Simulation summary

r2SCAN, against HSE06's band edges run on KTl3UO5 (Cm), N replacing O finished: donor ionisation energy (EC − ED) = 2.30 eV, dopant acceptor level above the VBM = 0.73 eV, deepest defect level measured from the nearest band edge = 0.73 eV